[PBEsol] Ni2HfSi2 (space group P4/nmm, #129): bulk elastic modulus = 193 GPa
[HSE06] Ge2SeTe (space group Cm), (010) surface, 8.1 Å film: calculated lowest direct bandgap = 1.369 eV